First-principles data

We ran HSE06 on the neutral point defect V_{Pb} in Pb2GeBr6 (#162) (27-site supercell, all Δμ = 0 relative to the elemental phases) (remark: doubtful: it includes the strain energy of another functional's geometry) and found that its formation energy is 3.5 eV.
We ran r²SCAN+rVV10 on the neutral point defect V_{Al} (site 1 of 3) in Al6ZnAg3 (#164) (40-site supercell, all Δμ = 0 relative to the elemental phases) and found that its formation energy is 1.0 eV.
When the neutral point defect Se_{i} in Al4BaSe7 (#7) (24-site supercell, all Δμ = 0 relative to the elemental phases) is calculated with HSE06, the formation energy is 1.4 eV.
We ran MACE-MPA-0+D3(BJ) (machine-learned potential) on the neutral point defect V_{In} (next to 4 P) in Ga6In2P7As (#8) (32-site supercell, all Δμ = 0 relative to the elemental phases) and found that its formation energy is 2.5 eV.